Task: estimate the r2SCAN result for MgGaF6 (Fm-3m, no. 225).
Answer: net spin moment 0.1 μB/atom

Q: What does r2SCAN give for Sc5RhIn4 (P4/mmm, no. 123)?
A: The net spin moment is 0.0 μB/atom.